First-principles data

Formula, Theory, Remark, Barrier to pass through the sheet from its deepest physisorption well [eV]
single NO molecule on freestanding monolayer h-BN with a pore formed by removing one N atom and its three neighbors and replacing the 6 edge atoms with O, rev-vdW-DF2 on r2SCAN+rVV10 geometries, "r2SCAN+rVV10 missed its lab check on the few such cases measured; a lower site may be missing; partly strain, at r2SCAN+rVV10's lattice constant", 0.76